Computed values

DFT-r2SCAN run on HfZrO4 [Pc], Cr on Hf's site, net spin 3 μB at charge -1 and 4 μB at charge -2 (remark: the host also self-traps holes; such energies were too low in their lab check) finished: vertical emission energy if radiative (hole capture at charge -2) = 2.47 eV
TASK on r²SCAN+rVV10 geometries run on Se-site-doped 2H-WSe2 (P63/mmc) with an atomic ratio F/(Se + F) of 1% (3.2×10²⁰ cm⁻³), bulk layered crystal, periodic neutral dopants, undoped r2SCAN+rVV10 lattice, site symmetry m, no SOC (remark: not checked against measurements; another form is close in energy, and other methods may prefer it) finished: share of the conduction band edge on F = 0.5 %, spin splitting of the conduction band edge (minority minus majority) = -0.002 eV
r²SCAN ΔSCF on r²SCAN+rVV10 geometries run on bare monoclinic ZrO2(-111), surface Zr atom (bonded to 6 O, and to O of the adsorbate; 1.1 Å below the adsorbate-free surface's top heavy atom) beside intact adsorbed N2O, coverage 0.75 per nm² (remark: its lab check passed, but had no case like this; its calibration, in a metal, may not carry over; less sure for a transition metal in a compound) finished: core-level Zr 3d5/2 binding energy (from the vacuum level of the adsorbate-free surface, calibrated to one measured line) = 186.95 eV
ωB97M-V//r²SCAN+rVV10 run on α-cristobalite SiO2(101) with 4.9 single Si-OH groups per nm², reaction O-SiH2(NEt2)* + O3 → O-SiH(NEt2)(OOOH)* (oxidant's insertion; following O-H* + SiH2(NEt2)2 → O-SiH2(NEt2)* + HNEt2; the grafted Si is bonded to one O of the surface), lateral cell area of 1.63 nm² (remark: not checked against measurements; a lower path may exist; one determinant describes ozone poorly) finished: activation barrier (from the adsorbed state) = 0.39 eV, transition-state energy (relative to the separated reactants) = 0.37 eV, reverse barrier = 4.30 eV